Computed values

compound & symmetry & functional & remark & result \\
\hline
hexagonal Ho(0001) on orthorhombic RuB₂(100) & - & r2SCAN+rVV10 & - & interface separation energy 4.37 J/m²; minimum distance across the interface d_min 2.52 Å; Φ(Ho) − Φ(RuB₂) -1.69 eV \\
bcc K(100) on cubic Ge(110) & - & r2SCAN+rVV10 & - & minimum distance across the interface d_min 3.00 Å; dipole-induced potential shift at the interface -2.49 eV \\
orthorhombic KAuO₂(010) on orthorhombic BaZnOS(010), lattice match 2 & - & r2SCAN+rVV10 & - & interface separation energy 0.224 J/m²; minimum distance across the interface d_min 3.07 Å; dipole-induced potential shift at the interface -0.191 eV \\
PtSe₂/HfNBr heterobilayer & - & HSE06 with r2SCAN's spin-orbit shift & - & computed E_g(HfNBr) 2.97 eV; computed E_g(PtSe₂) 1.74 eV \\
tetragonal Ti₅Si₄(001) on tetragonal BaHfN₂(001) & - & r2SCAN+rVV10 & - & minimum distance across the interface d_min 1.96 Å; dipole-induced potential shift at the interface 3.01 eV \\
hexagonal LaZn₅(0001) on monoclinic Te₂O₅(001) & - & r2SCAN+rVV10 & - & minimum distance across the interface d_min 2.04 Å; dipole-induced potential shift at the interface -1.40 eV \\
β-(AlₓIn₁₋ₓ)₂O₃ (x = 0.75)–β-AlₓIn₁₋ₓGaO₃ (x = 0.5) heterointerface, (001) orientation, at the in-plane lattice constant of β-Ga₂O₃ & - & a dielectric-dependent hybrid+SOC & this method failed a lab check: barrier for holes & band offset VBM(β-Al₁.₅In₀.₅O₃) − VBM(β-Al₀.₅In₀.₅GaO₃) -0.472 eV \\
(112)-oriented Hf₃Rh₂C₂ surface & I4/mmm & r2SCAN & - & γ_surf 2.29 J/m² \\
anti-ThCr2Si2-type La₂BiO₂(103) on hexagonal Zn(0001), lattice match 2 & - & r2SCAN+rVV10 & - & interface separation energy 0.845 J/m²; minimum distance across the interface d_min 2.12 Å; Φ(La₂BiO₂) − Φ(Zn) -0.688 eV \\
rhombohedral NaNO₃(0001)/hexagonal MoSe₂(0001) & - & r2SCAN+rVV10 with HSE06 band edges & - & band offset VBM(NaNO₃) − VBM(MoSe₂) -2.40 eV; band offset CBM(NaNO₃) − CBM(MoSe₂) 1.33 eV \\
Fm-3m CaF2(111) on Cmcm AgCuS(001) & - & r2SCAN+rVV10 & - & interface separation energy 0.518 J/m²; minimum distance across the interface d_min 2.15 Å; dipole-induced potential shift at the interface -1.01 eV \\
D03 Fe₃Si(111) on rhombohedral NiCl₂(0001) & - & r2SCAN+rVV10 & this method failed a lab check: work of separation & interface separation energy 0.876 J/m² \\
bcc Mo(110) on monoclinic SrNb₂O₆(010) & - & r2SCAN+rVV10 & - & minimum distance across the interface d_min 2.08 Å; dipole-induced potential shift at the interface 1.16 eV \\
rhombohedral LiRhO₂(101̄4) on cubic MgS(100), lattice match 2 & - & r2SCAN+rVV10 & - & interface separation energy 1.11 J/m²; minimum distance across the interface d_min 2.07 Å; dipole-induced potential shift at the interface -0.383 eV \\
chalcopyrite magnesium germanium diarsenide & - & r2SCAN+rVV10 & - & volume per atom 24.4 Å3/atom \\
CaI₂/SnS₂ heterobilayer & - & HSE06 with r2SCAN's spin-orbit shift & - & computed E_g(SnS₂) 2.46 eV; computed E_g(CaI₂) 4.65 eV \\
UNiAs₂ & P4/nmm & r2SCAN+rVV10 & - & DFT (r2SCAN+rVV10) work of adhesion to the magnesium (0001) surface 2.25 J/m²; wetting ratio W_ad/2γ with Mg(0001) (r²SCAN+rVV10) 1.589 \\
film of tetragonal TiAl(110) on orthorhombic AgCu₂PS₄(010) & - & r2SCAN+rVV10 with HSE06 band edges & this method failed a lab check: a barrier's change between two metals on one substrate & n-type SBH 1.47 eV; p-type SBH 1.03 eV \\
I4mm BaSrTi2O6(110) [perovskite (100)] on R-3m NaTmS2(10-14) & - & r2SCAN+rVV10 & - & interface separation energy 1.75 J/m²; minimum distance across the interface d_min 2.36 Å; dipole-induced potential shift at the interface -0.307 eV \\
cubic SrTiO₃(100) on cubic NaCl(100), lattice match 2 & - & r2SCAN+rVV10 & - & interface separation energy 0.389 J/m²; minimum distance across the interface d_min 2.54 Å; dipole-induced potential shift at the interface 0.302 eV \\
Y₂Sn & Pnma & r2SCAN & - & weight gain in the first step of magnesium uptake 2.7 % \\
orthorhombic TlI(001) on orthorhombic Sc₂Se₃(001) & - & r2SCAN+rVV10 & - & interface separation energy 0.563 J/m²; minimum distance across the interface d_min 2.93 Å; dipole-induced potential shift at the interface -0.437 eV \\
film of bcc W(100) on orthorhombic BaGeO₃(001) & - & r2SCAN+rVV10 with HSE06 band edges & this method failed a lab check: a barrier's change between two metals on one substrate & n-type SBH 0.605 eV; p-type SBH 4.90 eV \\
Pm-3m NiAl(110) on Amm2 BaTiO3(010) & - & r2SCAN+rVV10 with HSE06 band edges & this method failed a lab check: a barrier's change between two metals on one substrate & n-type SBH 0.128 eV; p-type SBH 3.39 eV \\
film of bcc W(110) on orthorhombic Ca₃SiO(001) & - & r2SCAN+rVV10 with HSE06 band edges & this method failed a lab check: a barrier's change between two metals on one substrate & n-type SBH 0.854 eV; p-type SBH -0.301 eV \\
orthorhombic SrHfO₃(001) on cubic Ge(110), lattice match 2 & - & r2SCAN+rVV10 & - & interface separation energy 1.33 J/m²; minimum distance across the interface d_min 1.91 Å; dipole-induced potential shift at the interface -1.78 eV \\
P213 FeSi(110) on Fm-3m ZrO2(110) & - & r2SCAN+rVV10 & - & interface separation energy 1.59 J/m²; minimum distance across the interface d_min 1.69 Å; dipole-induced potential shift at the interface 2.47 eV \\
orthorhombic BaZnOS(110)/SiC(110) (F4̄3m) & - & r2SCAN+rVV10 with HSE06 band edges & - & band offset VBM(BaZnOS) − VBM(SiC) -0.0445 eV; band offset CBM(BaZnOS) − CBM(SiC) 1.11 eV \\
Ag₂IF(H₂O) (2L) & - & r2SCAN+rVV10 & - & separation work 0.569 J/m²; interlayer shear stiffness 26.0 GPa/nm; interlayer gap d_gap (nucleus to nucleus) 0.514 Å \\
bcc W(100) on cubic YN(100) & - & r2SCAN+rVV10 & this method failed a lab check: work of separation & interface separation energy 2.51 J/m² \\
orthorhombic SnS(100)/cubic SrTiO₃(110) & - & r2SCAN+rVV10 with HSE06 band edges & - & band offset VBM(SnS) − VBM(SrTiO₃) 2.57 eV; band offset CBM(SnS) − CBM(SrTiO₃) 0.463 eV \\
chalcopyrite MgGeAs₂(100)/hexagonal Sc₂O₂S(0001) & - & r2SCAN+rVV10 with HSE06 band edges & - & band offset VBM(MgGeAs₂) − VBM(Sc₂O₂S) 1.62 eV; band offset CBM(MgGeAs₂) − CBM(Sc₂O₂S) -0.114 eV \\